DFT results

When CrTa2NbC4 [R3m, #160] is calculated with r2SCAN, the lattice constant a is 3.142 Å and the lattice constant c is 29.96 Å. We ran r2SCAN on Zn_Cu (site 2 of 2) in famatinite Cu3SbS4 (1 in 12) and found that its lattice constant a is 5.406 Å, its lattice constant c is 10.75 Å, its mean distance from the doped site to its 4 nearest neighbours is 2.345 Å and its change in volume per atom is 1.394 %. When Au substituting for Pb (6-fold site) in PbS [P21/m] (1 in 16) is calculated with r2SCAN, the lattice constant a is 5.899 Å, the lattice constant b is 3.994 Å, the lattice constant c is 10.16 Å, the mean distance from the doped site to its 6 nearest neighbours is 3.083 Å and the change in volume per atom is -1.560 %. We ran r2SCAN on Zn substituting for Cu in Au5CuBi [P4/mmm] (1 in 4) and found that its lattice constant a is 3.987 Å, its lattice constant c is 8.659 Å, its mean distance from the doped site to its 12 nearest neighbours is 2.849 Å and its change in volume per atom is 0.466 %. We ran HSE06 on Pd_Mg (4-fold site) in magnesium orthosilicate [Cmc21, #36] (1 in 12) and found that its lattice constant a is 2.760 Å, its lattice constant b is 9.392 Å, its lattice constant c is 9.494 Å, its mean distance from the doped site to its 4 nearest neighbours is 2.012 Å and its change in volume per atom is 1.681 %. We ran r2SCAN on Sc substituting for Y (next to 1 Sn, 6 Y and 7 Zn) in Y6Zn5Sn [Immm] (16.7% Sc) and found that its lattice constant a is 5.034 Å, its lattice constant b is 7.119 Å, its lattice constant c is 15.15 Å, its mean distance from the doped site to its 14 nearest neighbours is 3.238 Å and its change in volume per atom is -3.010 %. We ran r2SCAN on Cu_Au in A15 Ta3Au (1 in 8) and found that its lattice constant a is 5.197 Å, its mean distance from the doped site to its 12 nearest neighbours is 2.830 Å and its change in volume per atom is -0.755 %. We ran r2SCAN on CaLa2Ir [R3m, #160] and found that its lattice constant a is 4.200 Å and its lattice constant c is 29.80 Å. We ran PBEsol on Cs4Cl3Br [I4/mmm] and found that its lattice constant a is 6.972 Å and its lattice constant c is 13.92 Å. We ran r2SCAN on F_O in pyrite-type iridium dioxide (1 in 16) and found that its lattice constant a is 4.918 Å, its mean distance from the doped site to its 3 nearest neighbours is 2.088 Å and its change in volume per atom is 0.972 %. We ran r2SCAN on Pd2As [Cc, #9] and found that its lattice constant a is 3.394 Å, its lattice constant b is 16.86 Å and its lattice constant c is 6.569 Å. When Ag2Te2Se [P-1, #2] is calculated with PBEsol, the lattice constant a is 4.328 Å, the lattice constant b is 7.658 Å and the lattice constant c is 7.671 Å. We ran r²SCAN+D3(BJ) on HfSe2 [C2/m] and found that its lattice constant a is 6.495 Å, its lattice constant b is 3.758 Å, its lattice constant c is 12.74 Å, its density is 7.292 g/cm³, its mean distance to the nearest neighbour is 2.667 Å and its mean distance from Se to its 3 nearest neighbours is 2.668 Å. Measurements on HfSe2 (P-3m1) find a density of 7.46 g/cm³. We ran PBEsol on Au15AgIn4 [P4/mmm, #123] and found that its lattice constant a is 4.157 Å and its lattice constant c is 20.49 Å. When Fe_Co in TiTaRuCo [Pmmm, #47] (1 in 8) is calculated with r2SCAN, the lattice constant a is 3.071 Å, the lattice constant b is 4.349 Å, the lattice constant c is 4.380 Å, the mean distance from the doped site to its 8 nearest neighbours is 2.661 Å and the change in volume per atom is -0.075 %. When RbGaBiH [P3m1, #156] is calculated with r2SCAN, the lattice constant a is 4.515 Å and the lattice constant c is 6.308 Å.